[SevenNet-0 (machine-learned potential)] Ta2Co12P7 in P-6, hexagonal: wavenumber of the lowest-lying optical phonon at the Brillouin zone centre (negative if imaginary) = -51.71 cm^-1
[DFT-PBEsol] CaYSbS in P4/mmm: wavenumber of the lowest-lying optical phonon at the Brillouin zone centre (negative if imaginary) = 38.33 cm^-1
[DFT-PBE] half-Heusler NbRuSb in F-43m: wavenumber of the lowest-lying optical phonon at the Brillouin zone centre (negative if imaginary) = 180.2 cm^-1
[PET-OMat-S (machine-learned potential)] KMgAs in P4/nmm, tetragonal: wavenumber of the lowest-lying optical phonon at the Brillouin zone centre (negative if imaginary) = 95.42 cm^-1
[PBE+D3(BJ)] HfZrSSe3 in P3m1, trigonal, +0.75% biaxial strain parallel to (0001): wavenumber of the lowest-lying optical phonon at the Brillouin zone centre (negative if imaginary) = 26.90 cm^-1
[MACE-MPA-0 (machine-learned potential)] ScCu2GaO4 in P-3m1, trigonal: wavenumber of the lowest-lying optical phonon at the Brillouin zone centre (negative if imaginary) = 51.16 cm^-1
[DFT-PBE] TiPt2Pd in P4mm, on the lattice of TiCo2Pd: wavenumber of the lowest-lying optical phonon at the Brillouin zone centre (negative if imaginary) = 107.1 cm^-1
[DFT (LDA)] GaScN2 in P4/mmm: wavenumber of the lowest-lying optical phonon at the Brillouin zone centre (negative if imaginary) = 109.6 cm^-1